LiBeN in P21/c, neutral N vacancy / DFT-r2SCAN / change of the net moment by a vacancy 1 μB
Cs6PdSn2 in R-3m, no spin / DFT-r2SCAN / density 4.28 g/cm³ / cohesive energy 1.76 eV/atom / states at Fermi level 0.632 per eV per atom
Ba7CaO16Sr8 in R-3m / r2SCAN0 / volume 18 Å³ per atom
AlCdSSb in R3m / QSGW with the vertex / band gap by QSGW with the vertex 1.41 eV / least direct gap by QSGW with the vertex 1.41 eV
Cd12NiTe16Zn3 in Fmm2 / r2SCAN+rVV10 / formation energy -0.5 eV per atom
CaO6U2 in P-3m1 / DFT-r2SCAN / shear modulus 64 GPa / Young's modulus 168 GPa
CaLaN4 in C2 / DFT-r2SCAN / volume 14 Å³ per atom
Ga7ScSe20 in Cm / G0W0 with spin-orbit coupling / calculated band gap 1.8 eV
CoGe4Mn in I4/m / DFT-r2SCAN / magnetic moment 0.2 μB per atom
(101) MnSi2Zr surface in Immm / DFT-r2SCAN (remark: on (101), with the saddle 0.24 eV below the gas) / barrier to splitting gaseous H2 in r2SCAN 0 eV
Cu8O16RhSr7 in I4/mmm / r2SCAN+U / volume 13 Å³ per atom
Rh2InGa in P4/mmm / DFT-PBEsol / volume 15 Å³ per atom